{"compound": "unsupported 12-cation-layer (101) slab cleaved from ferroelectric o-ZrO2 (Pca21)", "system": "3 adsorbed H2O per face in a 37 Å² cell, negative face given 1 H⁺ taken from the positive face, polar direction c", "method": "PBEsol on r²SCAN+rVV10 geometries", "remark": "not checked against measurements; rough, as the bare film leaves this phase", "E_ads(H2O) per cell vs. the bare slab (negative = favourable) [eV]": -8.920}
{"compound": "(001) face of silicon (2×1 structure, rest of the surface covered with H)", "system": "band of the antisymmetric deformation of CH3 bonded to Ge (2 modes per cell) at the reacting site after the step SiH3CH3(g) → SiH3* + CH3* (at neighbouring atoms of two dimers in one row (bare Ge and bare Ge)), in-plane cell area of 2.4 nm²", "method": "rev-vdW-DF2", "remark": "not checked against measurements; the product may have lower forms", "infrared intensity I⊥ (per cell, field perpendicular to the surface plane) [km/mol]": 1.9}
{"compound": "aqueous cleavage of the Ge-Ge bond of GeH2(GeH3)-GeH3 (a cluster model of germanium) by two HF", "system": "3 extra explicit H2O, [preassociated etchant] = 1 M, direct route, no adduct", "method": "ωB97M-V/C-PCM//B3LYP-D4", "remark": "this method missed its lab check; the change with temperature is unreliable; ωB97M-V's barriers for Ge and SiGe are far above those from measured etch rates", "base-10 logarithm of the per-bond Eyring rate in s⁻¹ at 80 °C and a pre-associated etchant concentration of 1 mol L⁻¹": -15.2}
{"compound": "gaseous SCl", "system": "name: sulfur monochloride", "method": "ωB97M-V//ωB97X-D3(BJ)", "S 3p AO contribution to the excess-electron MO (optimized anion) [%]": 87, "Cl 3p AO contribution to the excess-electron MO (optimized anion) [%]": 12, "√⟨r²⟩ of the excess-electron orbital at the anion's equilibrium structure [angstrom]": 1.5}